[TM] MnGa4 (Im-3m): net magnetization = 0.00 μ_B/atom
[r²SCAN-L] VFe2Pt2 (C2/m) (remark: doubtful: it includes the strain energy of another functional's geometry): enthalpy of formation = -0.25 eV/atom
[MACE-MPA-0 (machine-learned potential)] TiGe2O6 (P-31m): polycrystalline shear modulus in the Voigt-Reuss-Hill approximation = 120.8 GPa, E_Hill = 303.3 GPa, C11 = 386.4 GPa, C12 = 157.1 GPa, C13 = 128.5 GPa, C33 = 286.6 GPa
[mBEEF] K2PbSnGeSe4 (Cm): strong optical absorption onset E_onset at 10 μm⁻¹ = 1.651 eV, 589 nm reflectivity = 29.93 %, n(589 nm) = 3.252, extinction coefficient k at 589 nm = 0.698, n(193 nm) = 1.013, extinction coefficient k at 193 nm = 1.648